Simulation summary

| Formula | Space group | System | Functional | Result | experiment |
|---|---|---|---|---|---|
| Al2GaP2As | I-4m2 | - | GGA-PBEsol | ρ_calc 3.412 g cm⁻³; mean distance to the closest neighbouring atom 2.384 angstrom; unit-cell edge length a 3.909 angstrom; c 16.60 angstrom; average nearest-neighbor distance at the 4-coordinate Al site 2.405 angstrom | - |
| BiScInN3 | I4mm | - | r²SCAN | ρ_calc 8.084 g cm⁻³; mean distance to the closest neighbouring atom 2.253 angstrom | - |
| rock-salt CaSe | - | (001) in-plane biaxial strain of +1.2% | GGA-PBEsol | ρ_calc 3.846 g cm⁻³; mean distance to the closest neighbouring atom 2.920 angstrom; shortest Ca nearest-neighbour distance 2.920 angstrom; largest Ca–ligand distance in the first coordination shell 2.966 angstrom; relative change in the (001) interplanar spacing -0.376 % | unstrained CaSe (Fm-3m): density 3.8 g/cm³ |
| WTa3 | P4/mmm | - | GGA-PBEsol | ρ_calc 17.67 g cm⁻³; mean distance to the closest neighbouring atom 2.794 angstrom; unit-cell edge length a 3.231 angstrom; c 6.540 angstrom; average nearest-neighbor distance at the 8-coordinate Ta site 2.820 angstrom | - |
| Ru2RhNi | P3m1 | - | GGA-PBEsol | ρ_calc 11.82 g cm⁻³; mean distance to the closest neighbouring atom 2.555 angstrom; unit-cell edge length a 2.669 angstrom; c 8.283 angstrom; average nearest-neighbor distance at the 12-coordinate Rh site 2.639 angstrom | - |
| La4P3Te | Pm-3m | - | GGA-PBEsol | ρ_calc 5.711 g cm⁻³; mean distance to the closest neighbouring atom 3.044 angstrom; unit-cell edge length a 6.088 angstrom; mean bond length at the Te site for 6-fold coordination 3.044 angstrom; mean bond length at the P site for 6-fold coordination 3.044 angstrom | - |
| defect chalcopyrite HgGa2Se4 | I-4 | - | GGA-PBEsol | ρ_calc 6.141 g cm⁻³; mean distance to the closest neighbouring atom 2.457 angstrom; unit-cell edge length a 5.728 angstrom; c 10.81 angstrom; average nearest-neighbor distance at the 3-coordinate Se site 2.502 angstrom | density 6.1 g/cm³ (direct experimental density, not x-ray), a = 5.7 Å |
| CuPt-type PtAg | - | - | r²SCAN | ρ_calc 15.67 g cm⁻³; mean distance to the closest neighbouring atom 2.792 angstrom; unit-cell edge length a 2.792 angstrom; c 14.26 angstrom; average nearest-neighbor distance at the 12-coordinate Ag site 2.832 angstrom | - |
| HfScCo4Si4 | Cmmm | - | GGA-PBEsol | ρ_calc 7.247 g cm⁻³; mean distance to the closest neighbouring atom 2.345 angstrom; unit-cell edge length a 5.246 angstrom; lattice parameter b 9.516 angstrom; c 5.246 angstrom; mean bond length at the Sc site for 16-fold coordination 2.946 angstrom | - |
| ZrTaSi | Ima2 | - | GGA-PBEsol | ρ_calc 9.673 g cm⁻³; mean distance to the closest neighbouring atom 2.653 angstrom; unit-cell edge length a 5.149 angstrom; lattice parameter b 6.330 angstrom; c 6.325 angstrom; average nearest-neighbor distance at the 15-coordinate Zr site 3.089 angstrom | - |
| rock-salt BaSe | - | -0.5% uniaxial strain parallel to [110] | GGA-PBEsol | ρ_calc 5.104 g cm⁻³; mean distance to the closest neighbouring atom 3.275 angstrom; shortest Ba nearest-neighbour distance 3.275 angstrom; largest Ba–ligand distance in the first coordination shell 3.280 angstrom; average transverse strain 0.152 % | unstrained BaSe (B1, Fm-3m): density 5.02 g/cm³ |
| PtRu3 | P-6m2 | - | GGA-PBEsol | ρ_calc 15.02 g cm⁻³; mean distance to the closest neighbouring atom 2.618 angstrom; unit-cell edge length a 2.709 angstrom; c 8.670 angstrom; average nearest-neighbor distance at the 12-coordinate Pt site 2.734 angstrom | - |
| Zr4Al2CN | P-3m1 | - | GGA-PBEsol | ρ_calc 5.585 g cm⁻³; mean distance to the closest neighbouring atom 2.443 angstrom; unit-cell edge length a 3.262 angstrom; c 14.35 angstrom; average nearest-neighbor distance at the 3-coordinate Zr site 2.261 angstrom | - |
| Ga2SbP3 | I-4m2 | - | GGA-PBEsol | ρ_calc 4.270 g cm⁻³; mean distance to the closest neighbouring atom 2.417 angstrom; unit-cell edge length a 3.888 angstrom; c 18.23 angstrom; average nearest-neighbor distance at the 4-coordinate Sb site 2.703 angstrom | - |
| CsCl-type ScCu | - | - | GGA-PBEsol | ρ_calc 5.436 g cm⁻³; mean distance to the closest neighbouring atom 2.782 angstrom; unit-cell edge length a 3.212 angstrom; average nearest-neighbor distance at the 8-coordinate Cu site 2.782 angstrom | a = 3.256 Å (CsCl type, 298 K) |
| AuCu3-type YIn3 | Pm-3m | +1% biaxial strain in the (001) plane | GGA-PBEsol | ρ_calc 7.460 g cm⁻³; mean distance to the closest neighbouring atom 3.234 angstrom; shortest Y nearest-neighbour distance 3.234 angstrom; largest Y–ligand distance in the first coordination shell 3.261 angstrom; relative change in the (001) interplanar spacing -0.627 % | - |